Simulation summary

compound & symmetry & case & theory & result & observed \\
\hline
HfZrO4 & I-4m2 & - & GGA-PBE & mass density 6.407 g/cm^3; mean NN distance 2.077 Å; unit-cell parameter a 4.020 Å; length of lattice vector c 10.71 Å; mean distance between the zirconium site and the 6 closest atoms 2.112 Å & - \\
ZrSiGe2 & Pmm2 & - & GGA-PBEsol & mass density 5.621 g/cm^3; mean NN distance 2.557 Å; unit-cell parameter a 2.984 Å; b lattice parameter 3.052 Å; length of lattice vector c 8.582 Å; mean distance between the zirconium site and the 4 closest atoms 2.716 Å & - \\
rock-salt LaP & Fm-3m & +1.2% biaxial strain in the (001) plane & GGA-PBE & mass density 4.987 g/cm^3; mean NN distance 3.014 Å; shortest center-to-vertex distance in the P coordination polyhedron 3.014 Å; maximum distance from P to its first-shell neighbors 3.063 Å; strain perpendicular to the (001) plane -0.405 % & unstrained LaP (cubic, Fm-3m): density = 5.18 g/cm³ (theoretical density) \\
KEuHfNbO6 & P42/mmc & - & GGA-PBEsol & mass density 7.009 g/cm^3; mean NN distance 2.164 Å; unit-cell parameter a 5.717 Å; length of lattice vector c 8.097 Å & - \\
Lu2GaBiO6 & P-6m2 & - & DFT-LDA & mass density 8.848 g/cm^3; mean NN distance 2.088 Å; unit-cell parameter a 3.644 Å; length of lattice vector c 11.82 Å; mean distance between the bismuth site and the 5 closest atoms 2.197 Å & - \\
zinc-blende CdTe & F-43m & +1% uniaxial strain along [001] & r2SCAN meta-GGA & mass density 5.641 g/cm^3; mean NN distance 2.842 Å; shortest center-to-vertex distance in the Cd coordination polyhedron 2.842 Å; maximum distance from Cd to its first-shell neighbors 2.842 Å; mean transverse strain ε_trans -0.402 % & unstrained CdTe (F-43m): density = 5.86 g/cm³ (300 K) \\
hexagonal AgBeAs & P63/mmc & - & GGA-PBE & mass density 6.254 g/cm^3; mean NN distance 2.462 Å; unit-cell parameter a 3.807 Å; length of lattice vector c 8.115 Å; mean distance between the silver site and the 12 closest atoms 2.991 Å & - \\
orthorhombic TaW2Si6 & C222 & - & GGA-PBE & mass density 9.464 g/cm^3; mean NN distance 2.563 Å; unit-cell parameter a 4.715 Å; b lattice parameter 8.108 Å; length of lattice vector c 6.583 Å; mean distance between the tungsten site and the 10 closest atoms 2.662 Å & - \\